Computed values

Al₈LaCa₃ (R3m), neutral aluminum-site vacancy (site 4 of 4), 48-atom supercell by r²SCAN → density of states within about 0.4 eV of the Fermi level 0.481 states/eV per atom
WVSi₄ (P4/mmm), gallium dopant on a silicon site (next to 5 Si, 1 V and 4 W), 1 out of 16 by optB88-vdW → density of states within about 0.4 eV of the Fermi level 0.343 states/eV per atom
RhY₃Ge₃ (P1̄), neutral germanium on the rhodium site, 28-atom supercell by GGA-PBEsol → density of states within about 0.4 eV of the Fermi level 0.544 states/eV per atom
LaRuCoB2 (I-4m2), neutral La vacancy, 25-atom cell by rSCAN → density of states within about 0.4 eV of the Fermi level 0.474 states/eV per atom